First-principles data

Formula  Space group  System  Method  Remark  Result
amorphous In-Ga-Zn oxide (In:Ga:Zn = 1:3:2)  -  O atom (bonded to 2 Ga and 1 Zn; 3.01 Å from the defect) at an O vacancy (charge 0; the missing O was bonded to 1 Ga and 3 Zn; nearest metals Zn at 1.4 Å, Ga at 1.6 Å, Zn at 2.0 Å, Zn at 2.0 Å and Ga at 3.1 Å)  r2SCAN meta-GGA  such values missed their lab check; a learned potential made the glass  ¹⁷O NMR quadrupolar coupling parameter C_Q 5.44 MHz; electric field gradient asymmetry parameter 0.24
gas-phase dissociative ionization e⁻ + Ag(PMe3) → Ag⁺ + PMe3 + 2 e⁻  -  -  B2GP-PLYP-D3(BJ)//ωB97X-D3(BJ)  not checked against measurements  thermochemical onset at 0 K 8.11 eV
In-Ga-O in the amorphous phase (In:Ga at. ratio 2:1)  -  In atom (bonded to 6 O; 2.48 Å from the defect) at interstitial H (charge -1; as H on metal; nearest metals In at 1.8 Å, In at 2.2 Å, In at 2.5 Å, In at 3.0 Å and In at 3.2 Å)  HSE06 on r²SCAN geometries  such values missed their lab check, which had only other elements; a learned potential made the glass; usually not the lowest form at this charge; includes a lasting rearrangement of the glass; the sign means little, as η is near 1  ¹¹⁵In quadrupolar coupling constant C_Q -319 MHz
non-crystalline InGaZnO4  -  In atom (with a share of the trapped electrons; neighbours O at 2.14, 2.32, 2.46 and 2.47 Å; nearest metal Zn at 3.04 Å; 2.65 Å from the defect) at interstitial H (charge -1; as a hydroxyl; nearest metals Zn at 2.3 Å, Zn at 2.5 Å, Zn at 2.6 Å, In at 2.7 Å and Ga at 3.3 Å)  r2SCAN meta-GGA  such values missed their lab check, which had only other elements; a learned potential made the glass; it may ionize in a larger cell; metals trap two of the electrons, and in HSE06 such forms are almost never as stable as charge +1  ¹¹⁵In quadrupolar coupling constant C_Q -413 MHz; electric field gradient asymmetry parameter 0.58
gas-phase dissociative electron attachment e⁻ + CH2=CMeCOOMe → CH3OC(O)CCH2 + CH3⁻  -  parent molecule: methyl methacrylate  CCSD(T)//ωB97X-D3(BJ)  not checked against measurements  thermochemical onset at 0 K 4.34 eV
CH3CHC(O)CHCHCHC adsorbed on Rh(111)  -  -  RPBE//rev-vdW-DF2  the same calculation in rev-vdW-DF2 missed its lab check  formation energy taking CH4(g), H2O(g) and H2(g) as reference states 8.95 eV
Al3Ni  Pnma  randomly placed Ni vacancies, 6.2 per 100 lattice sites, or 25% of the Ni sites  r²SCAN on PBEsol geometries  -  approximate Al share of the projected DOS at the Fermi level 43 %; approximate Ni share of the projected DOS at the Fermi level 57 %
LaPd  Cmcm  r2SCAN structure, axes a < c < b  PBEsol + Boltzmann transport with a constant mean free path  the same calculation in r2SCAN missed its lab check  ordinary RH at 295 K (H ∥ a, low-field limit, negative if electron-like) -1.46 ×10⁻¹⁰ m³/C; ordinary Hall coefficient for B ∥ b and ωcτ ≪ 1 at 295 K (RH < 0 for electrons) 0.477 ×10⁻¹⁰ m³/C; low-field ordinary RH (295 K, H ∥ c) -0.016 ×10⁻¹⁰ m³/C; orientation-averaged normal Hall coefficient at 295 K (low field, negative for n-type conduction) -0.332 ×10⁻¹⁰ m³/C
diamond cubic Si  Fd-3m  Au on Si's site next to B on Si's site, charge +1, C3v symmetry  r2SCAN meta-GGA  -  mean B–Si distance over 3 neighbors of the defect B atom in a 64-site cell with one k-point 2.060 Å; total spin moment m_spin 1 Bohr magnetons
adsorbate-free Ru(0001)  -  surface Ru atom (bonded to 9 Ru, and to Si of the adsorbate; level with the adsorbate-free surface's top heavy atom; one of 3 alike) beside reacted SiBr4 (split into BrSi (on Ru) and 3 × Br (on Ru)), adsorbed at a surface density of 0.99 × 10¹⁴ per cm²  PBEsol ΔSCF on r²SCAN+rVV10 geometries  its lab check passed, but had no case like this; other products may be lower  Ru 3d5/2 core-electron binding energy (CEBE) from EF on a scale anchored to one measured line 279.61 eV; ruthenium 3d5/2 core-electron binding energy shift (ΔCEBE) from the same level in the substrate -0.38 eV
initially bare monoclinic ZrO2(-111), after replacing 0.8 O per nm² by S  -  1.33 nm² cell  r²SCAN+rVV10  -  q_Zr from Bader analysis before modification, averaged over surface Zr that will bond to 1 added S 2.65 e; q_Zr from Bader analysis, averaged over surface Zr with 1 bonded added S, after modification 2.59 e; pre-modification average Zr–O back-bond distance (bonds that remain unbroken) at surface Zr sites that bind 1 added S 2.123 Å; avg. Zr-O back bond length, modified surface, intact bonds, surface Zr with 1 added S 2.114 Å
single Ir adatom at a B-type step on Ir(111) with Sn in every other edge site  -  -  RPBE  the adatom is metastable, as it's lower once it enters or rearranges the surface; the added element's arrangement is assumed  step-foot site energy referenced to the terrace -0.882 eV
gaseous Ti(NCO)(OMe)3  -  name: (isocyanato)trimethoxotitanium  B2GP-PLYP-D3(BJ)//ωB97X-D3(BJ)  not checked against measurements  ionization energy without geometry relaxation 10.01 eV; adiabatic ionization potential 9.35 eV; E(neutral) − E(anion) with both at the neutral equilibrium geometry -0.27 eV; AEA 0.82 eV; VDE of the anion 1.64 eV
the reaction Al(C2H5)2(EtCp)* → Al(C2H5)(EtCp)* + C2H5* on Al/Ir-terminated IrAl(110)  -  -  harmonic transition-state theory on optB88-vdW//rev-vdW-DF2  the same calculation in rev-vdW-DF2 missed its lab check on barriers  base-10 logarithm of the forward reaction rate constant in s⁻¹ at 200 °C 7.8; base-10 logarithm of the forward reaction rate constant in s⁻¹ at 300 °C 8.8; base-10 logarithm of the forward reaction rate constant in s⁻¹ at 400 °C 9.5; common logarithm of the rate constant of the back reaction in s⁻¹ per site, at 300 °C and unit coverages 5.8; reactive sticking coefficient at 300 °C (log10) 0.0
the reaction CHOH* → HCO* + H* on Si-terminated C54-TiSi2(111)  -  -  rev-vdW-DF2  -  O–H distance in the transition state, breaking bond 1.39 Å; imaginary frequency of the transition state (magnitude, rigid slab) 853 1/cm; net adsorbate charge at the transition state from Bader analysis -1.39 e; zero-point energy correction to the forward activation energy -0.19 eV
In-Ga-O in the amorphous phase (In:Ga at. ratio 3:1)  -  O atom (bonded to 2 In and 2 Ga; 3.59 Å from the defect) at an O vacancy holding one H (charge +1; as H on metal; the missing O was bonded to 3 In and 1 Ga; nearest metals Ga at 1.8 Å, In at 2.3 Å, In at 2.4 Å, In at 2.8 Å and In at 3.7 Å)  r2SCAN meta-GGA  not checked against measurements; a learned potential made the glass; without the cell's charged background, about 0.2 eV higher per unit of positive charge; with the core hole its sign may differ  initial-state O 1s core-level shift (CLS) from the mean O binding energy in the defect-free film 0.04 eV; initial-state contribution to the O 1s binding energy shift, referenced to the same atom with no defect present 0.03 eV